Computed values

Ti4MoC4N [#166], oxygen atom occupying a nitrogen lattice site, 1 of 4 replaced | r2SCAN | unit-cell parameter a: 3.047 Å | unit-cell parameter c: 37.44 Å | average distance from the dopant site to its 6 nearest neighbors: 2.202 Å | volume change per atom: 0.178 %
MoNi2Si3 [R3m] | r2SCAN | unit-cell parameter a: 3.742 Å | unit-cell parameter c: 20.20 Å | density: 6.051 g/cm3 | average nearest-neighbour interatomic distance: 2.319 Å | shortest interatomic distance: 2.262 Å
LaCuGe2 [#63] | r2SCAN | unit-cell parameter a: 4.394 Å | cell length b: 17.26 Å | unit-cell parameter c: 4.231 Å | density: 7.197 g/cm3 | average nearest-neighbour interatomic distance: 2.623 Å | shortest interatomic distance: 2.393 Å
La2Ir2Pt2P3 [#119], arsenic atom occupying a phosphorus lattice site (5-fold site), 1 of 12 replaced | r2SCAN | unit-cell parameter a: 4.118 Å | unit-cell parameter c: 19.57 Å | average distance from the dopant site to its 5 nearest neighbors: 2.553 Å | volume change per atom: 0.651 %
cubic Mg2Ge | r2SCAN | unit-cell parameter a: 6.354 Å [expt.: a = 6.38 Å (300 K)]
Sc3CoAu2 [#123], zirconium atom occupying a scandium lattice site (13-fold site), 1 of 12 replaced | r2SCAN | unit-cell parameter a: 3.275 Å | unit-cell parameter c: 10.19 Å | average distance from the dopant site to its 13 nearest neighbors: 2.986 Å | volume change per atom: 0.467 %
In6GaP4As3 [#8], sulfur atom occupying an arsenic lattice site (next to 4 In), 1 of 9 replaced | r2SCAN | unit-cell parameter a: 7.280 Å | cell length b: 4.201 Å | unit-cell parameter c: 24.11 Å | average distance from the dopant site to its 4 nearest neighbors: 2.639 Å | volume change per atom: 0.382 %
Ta2CN [#187] | r2SCAN | unit-cell parameter a: 2.990 Å | unit-cell parameter c: 22.96 Å
TaIrCoAl [#99], titanium atom occupying a tantalum lattice site, 1 of 8 replaced | r2SCAN | unit-cell parameter a: 2.855 Å | unit-cell parameter c: 6.674 Å | average distance from the dopant site to its 12 nearest neighbors: 2.757 Å | volume change per atom: -0.305 %
L12 TaIr3 [#221], scandium atom occupying a tantalum lattice site, 1 of 8 replaced | r2SCAN | unit-cell parameter a: 3.900 Å | average distance from the dopant site to its 12 nearest neighbors: 2.785 Å | volume change per atom: 0.136 %
SbAs3Te6 [#11], lead atom occupying an antimony lattice site, 1 of 4 replaced | r2SCAN+D3(BJ) | unit-cell parameter a: 12.10 Å | cell length b: 4.064 Å | unit-cell parameter c: 13.24 Å | average distance from the dopant site to its 3 nearest neighbors: 3.119 Å | volume change per atom: -0.099 %
Ga5Al3As7Sb [#6], indium atom occupying an aluminum lattice site (site 1 of 3), 1 of 6 replaced | r2SCAN | unit-cell parameter a: 7.055 Å | cell length b: 4.072 Å | unit-cell parameter c: 13.49 Å | average distance from the dopant site to its 4 nearest neighbors: 2.598 Å | volume change per atom: 1.407 %